ZrTa2C3 in C2/m, Immm order; LDA; D(E) averaged from about 0.4 eV below to about 0.4 eV above EF 0.281 states/eV per atom
Hf3TiNb2N6 in P-3m1, +1.5% biaxial strain in the (0001) plane; LAK; D(E) averaged from about 0.4 eV below to about 0.4 eV above EF 0.352 states/eV per atom
CuInI4 in R-3m; r2SCAN; D(E) averaged from about 0.4 eV below to about 0.4 eV above EF 0.759 states/eV per atom
Pb3VN3 in Cmcm, on the lattice of Ca3VN3; WC; D(E) averaged from about 0.4 eV below to about 0.4 eV above EF 0.346 states/eV per atom
Ti2CoNiGe2 in Pmn21, +1.2% biaxial strain in the (001) plane; r2SCAN; D(E) averaged from about 0.4 eV below to about 0.4 eV above EF 0.680 states/eV per atom
Ti6CN5 in P2/m, -1.5% uniaxial strain along [010]; LAK; D(E) averaged from about 0.4 eV below to about 0.4 eV above EF 0.373 states/eV per atom
Th5Sb3 in P63/mcm; r2SCAN+D3(BJ)-ATM; D(E) averaged from about 0.4 eV below to about 0.4 eV above EF 1.025 states/eV per atom
PtNi5Ge2Si4 in Pm, +3% biaxial strain in the (010) plane; SCAN; D(E) averaged from about 0.4 eV below to about 0.4 eV above EF 0.283 states/eV per atom